Calculated properties

When V on Nb's site in NbC in Fm-3m is calculated with PBEsol on r²SCAN geometries, the V site moment, m(V) is 0 μB.
We ran optB86b-vdW on r²SCAN geometries on vacancy-mediated migration of vanadium in Ni2Al3 in #164 (on the Al sublattice, in a pair with one Al vacancy) and found that its local magnetic moment on V in the transition state is 0 μB.
When vacancy-mediated migration of vanadium in niobium trialuminide in #139 (on the Al sublattice, in a pair with one Al vacancy) is calculated with PBEsol on r²SCAN geometries, the local magnetic moment on V in the transition state is 0 μB.